DFT results

| formula | symmetry | system | method | result |
|---|---|---|---|---|
| Li4Ca2Si2S3(0001) surface | #166 | - | r2SCAN meta-GGA | E_surf 0.36 J m-2 |
| BaAu2SiSe4 | #23 | H interstitial | the study of a defect (r2SCAN+rVV10, against HSE06's band edges) | defect formation energy for a midgap Fermi level, minimized over the allowed atomic chemical potentials 1.01 eV |